- Hf2AsN2 (space group #12): HSEsol magnetic moment per atom 0.00 μB per atom
- Cd2Ir5SiB2 (space group #127): DFT (r2SCAN) magnetic moment per atom 0.00 μB per atom